DFT results

GaInSb₂N₄ (space group #160) by PET-OMAD-S (machine-learned potential) → shear modulus (Hill average) 11.12 GPa, Young's modulus (Hill average) 32.06 GPa, elastic constant C11 127.8 GPa, elastic constant C12 126.1 GPa, elastic constant C13 93.95 GPa, elastic constant C33 81.91 GPa
Mg₂AsI (space group #156), biaxially strained by -2.25% in the (10-10) plane by DFT (PBEsol) → energy relative to the unstrained cell 8.474 meV/atom, mean in-plane stress, positive in tension -2.274 GPa